Simulation summary

With r²SCAN, we obtain for Ca1 Co1 La3 in Pm-3m a plasma frequency of 2.20 eV, a root-mean-square Fermi velocity of 2.31 ×10⁵ m/s and a ρ0λ product of 25.6 ×10⁻¹⁶ Ω m².
With r²SCAN+rVV10, we obtain for Ba1 Bi6 La5 in C2/m a plasma frequency of 2.37 eV, a root-mean-square Fermi velocity of 4.21 ×10⁵ m/s, a ρ0λ product of 41.4 ×10⁻¹⁶ Ω m², a ħω_p,min of 2.35 eV, a max. plasma freq. of 2.39 eV and a resistivity–mean free path product along the best axis of 40.6 ×10⁻¹⁶ Ω m².
Calculations on NbNiRuGa in I-4m2 with r²SCAN yield a plasma frequency of 1.59 eV, a root-mean-square Fermi velocity of 3.04 ×10⁵ m/s, a ρ0λ product of 69.7 ×10⁻¹⁶ Ω m², a ħω_p,min of 1.52 eV, a max. plasma freq. of 1.73 eV and a resistivity–mean free path product along the best axis of 48.7 ×10⁻¹⁶ Ω m².
Calculations on Nb1 Ti3 Zn2 in Cmmm with r²SCAN yield a plasma frequency of 2.25 eV, a root-mean-square Fermi velocity of 1.80 ×10⁵ m/s, a ρ0λ product of 18.9 ×10⁻¹⁶ Ω m², a ħω_p,min of 2.12 eV, a max. plasma freq. of 2.40 eV and a resistivity–mean free path product along the best axis of 16.8 ×10⁻¹⁶ Ω m².
Calculations on La2Pd3Ga4Ge in P-4m2 with r²SCAN yield a plasma frequency of 4.00 eV, a root-mean-square Fermi velocity of 4.64 ×10⁵ m/s, a ρ0λ product of 15.5 ×10⁻¹⁶ Ω m², a ħω_p,min of 2.23 eV, a max. plasma freq. of 4.64 eV and a resistivity–mean free path product along the best axis of 11.8 ×10⁻¹⁶ Ω m².
Calculations on Al3 Mg1 Sc12 in P4/mmm with r²SCAN yield a plasma frequency of 2.51 eV, a root-mean-square Fermi velocity of 2.60 ×10⁵ m/s, a ρ0λ product of 22.4 ×10⁻¹⁶ Ω m², a ħω_p,min of 2.08 eV, a max. plasma freq. of 2.70 eV and a resistivity–mean free path product along the best axis of 19.1 ×10⁻¹⁶ Ω m².
Calculations on Bi2 Pt1 Rh1 in P-3m1 with r²SCAN yield a plasma frequency of 6.32 eV, a root-mean-square Fermi velocity of 8.16 ×10⁵ m/s, a ρ0λ product of 10.4 ×10⁻¹⁶ Ω m², a ħω_p,min of 5.71 eV, a max. plasma freq. of 6.60 eV and a resistivity–mean free path product along the best axis of 9.68 ×10⁻¹⁶ Ω m².
Calculations on Al5 Ru6 Zn1 in Immm with r²SCAN yield a plasma frequency of 6.04 eV, a root-mean-square Fermi velocity of 4.72 ×10⁵ m/s, a ρ0λ product of 7.03 ×10⁻¹⁶ Ω m², a ħω_p,min of 5.69 eV, a max. plasma freq. of 6.42 eV and a resistivity–mean free path product along the best axis of 6.45 ×10⁻¹⁶ Ω m².
Calculations on Bi2 La5 Sn2 in Cmce with r²SCAN+rVV10 yield a plasma frequency of 1.53 eV, a root-mean-square Fermi velocity of 2.13 ×10⁵ m/s, a ρ0λ product of 48.1 ×10⁻¹⁶ Ω m², a ħω_p,min of 1.21 eV, a max. plasma freq. of 1.72 eV and a resistivity–mean free path product along the best axis of 39.3 ×10⁻¹⁶ Ω m².
With r²SCAN, we obtain for Ag2 Cu1 Y3 in P4/mmm a plasma frequency of 4.79 eV, a root-mean-square Fermi velocity of 6.02 ×10⁵ m/s, a ρ0λ product of 13.1 ×10⁻¹⁶ Ω m², a ħω_p,min of 4.63 eV, a max. plasma freq. of 4.87 eV and a resistivity–mean free path product along the best axis of 12.4 ×10⁻¹⁶ Ω m².
Calculations on Au1 Bi3 Pd6 in C2/m with r²SCAN yield a plasma frequency of 3.94 eV, a root-mean-square Fermi velocity of 4.59 ×10⁵ m/s, a ρ0λ product of 16.0 ×10⁻¹⁶ Ω m², a ħω_p,min of 3.45 eV, a max. plasma freq. of 4.62 eV and a resistivity–mean free path product along the best axis of 12.4 ×10⁻¹⁶ Ω m².
With r²SCAN, we obtain for Al8 Cu3 Zn2 in Cmmm a plasma frequency of 5.46 eV, a root-mean-square Fermi velocity of 8.02 ×10⁵ m/s, a ρ0λ product of 14.4 ×10⁻¹⁶ Ω m², a ħω_p,min of 5.35 eV, a max. plasma freq. of 5.53 eV and a resistivity–mean free path product along the best axis of 14.0 ×10⁻¹⁶ Ω m².
With r²SCAN, we obtain for Sc4Co2PtZn in R-3m a plasma frequency of 2.61 eV, a root-mean-square Fermi velocity of 2.97 ×10⁵ m/s, a ρ0λ product of 22.9 ×10⁻¹⁶ Ω m², a ħω_p,min of 2.10 eV, a max. plasma freq. of 2.83 eV and a resistivity–mean free path product along the best axis of 19.3 ×10⁻¹⁶ Ω m².
Calculations on In3BiTe in P21/m with r²SCAN+rVV10 yield a plasma frequency of 0.75 eV, a root-mean-square Fermi velocity of 4.89 ×10⁵ m/s, a ρ0λ product of 452 ×10⁻¹⁶ Ω m², a ħω_p,min of 0.61 eV, a max. plasma freq. of 0.87 eV and a resistivity–mean free path product along the best axis of 348 ×10⁻¹⁶ Ω m².
With r²SCAN, we obtain for Au1 Ga1 Rh2 in P4/mmm a plasma frequency of 5.73 eV, a root-mean-square Fermi velocity of 5.20 ×10⁵ m/s, a ρ0λ product of 8.40 ×10⁻¹⁶ Ω m², a ħω_p,min of 4.47 eV, a max. plasma freq. of 6.27 eV and a resistivity–mean free path product along the best axis of 6.96 ×10⁻¹⁶ Ω m².
Calculations on Ag4 Ca1 Mg2 Zn1 in R-3m with r²SCAN yield a plasma frequency of 6.31 eV, a root-mean-square Fermi velocity of 9.44 ×10⁵ m/s, a ρ0λ product of 12.2 ×10⁻¹⁶ Ω m², a ħω_p,min of 5.77 eV, a max. plasma freq. of 6.57 eV and a resistivity–mean free path product along the best axis of 11.4 ×10⁻¹⁶ Ω m².